Computed values

* ZnPt2O6 [P42/mnm]: r2SCAN density 9.48 g cm⁻³, cohesion energy 4.06 eV per atom, DOS(E_F) 0.222 per eV per atom